DFT results

CrMoV2 [Fm-3m, no. 225], uniaxial strain ∥ [110]: -0.75% | r²SCAN | density 7.840 g/cm³ | mean distance to the nearest neighbour 2.569 Å | shortest distance from V to its first shell of neighbours 2.568 Å | longest distance from V to its first shell of neighbours 2.593 Å
Zr6Ti4AgAu [I4/mmm] | r²SCAN | density 7.164 g/cm³ | mean distance to the nearest neighbour 3.009 Å | lattice constant a 4.403 Å | lattice constant c 24.96 Å | mean distance from the Au site to its 12 nearest neighbours 3.056 Å
AgSrBa [I4mm, no. 107] | r²SCAN | density 4.540 g/cm³ | mean distance to the nearest neighbour 3.423 Å | lattice constant a 4.043 Å | lattice constant c 14.89 Å | mean distance from the Ag site to its 8 nearest neighbours 3.448 Å
RbBaSb [F-43m] | r²SCAN | density 3.856 g/cm³ | mean distance to the nearest neighbour 3.639 Å | lattice constant a 8.404 Å | mean distance from the Sb site to its 8 nearest neighbours 3.639 Å
LiRbI2O6 [Pm, no. 6] | HSE06 | density 3.556 g/cm³ | mean distance to the nearest neighbour 1.912 Å | lattice constant a 4.874 Å | lattice constant b 6.077 Å | lattice constant c 7.075 Å | β of the conventional cell 99.85 °
Zn5MgS2Te4 [P3m1, no. 156] | r²SCAN | density 4.887 g/cm³ | mean distance to the nearest neighbour 2.513 Å | lattice constant a 4.193 Å | lattice constant c 20.66 Å | mean distance from the Zn site to its 4 nearest neighbours 2.550 Å
SnCd2Se3S [Cm, no. 8] | r²SCAN | density 4.974 g/cm³ | mean distance to the nearest neighbour 2.512 Å | lattice constant a 8.624 Å | lattice constant b 8.522 Å | lattice constant c 7.001 Å | β of the conventional cell 127.4 °
NbMo2HfN4 [Pmm2, no. 25] | r²SCAN | density 10.23 g/cm³ | mean distance to the nearest neighbour 2.181 Å | lattice constant a 2.964 Å | lattice constant b 5.565 Å | lattice constant c 5.110 Å | mean distance from the Mo site to its 6 nearest neighbours 2.203 Å
TaZr2Se4Te2 [C2/m, no. 12] | rVV10 | density 6.376 g/cm³ | mean distance to the nearest neighbour 2.713 Å | lattice constant a 14.42 Å | lattice constant b 3.776 Å | lattice constant c 9.447 Å | β of the conventional cell 108.9 °
Cd2Mg2TeS3 [Cm, no. 8] | r²SCAN | density 3.925 g/cm³ | mean distance to the nearest neighbour 2.521 Å | lattice constant a 14.01 Å | lattice constant b 4.222 Å | lattice constant c 7.240 Å | β of the conventional cell 100.8 °
NaNSe3 [R-3c, no. 167] | PBEsol | density 3.529 g/cm³ | mean distance to the nearest neighbour 2.072 Å | lattice constant a 5.724 Å | lattice constant c 27.26 Å | mean distance from the Se site to its first shell of neighbours 1.843 Å
LaRu2GeSi [I4mm] | r²SCAN | density 8.008 g/cm³ | mean distance to the nearest neighbour 2.563 Å | lattice constant a 4.263 Å | lattice constant c 10.08 Å | mean distance from the Ru site to its 4 nearest neighbours 2.407 Å